According to HSE, a germanium–oxygen divacancy in alpha-quartz GeO<sub>2</sub> (charge +1, spin 1/2, about C1 symmetry, nucleus: Ge with 4 O at 1.70 to 1.92 Å, part of the defect, 4.25 Å from the atom with the most spin) has a nuclear quadrupole coupling constant C<sub>Q</sub> of ⁷³Ge of -67.8 MHz, an electric field gradient asymmetry parameter of 0.11 and a local spin population from Voronoi analysis of 0.000 electrons.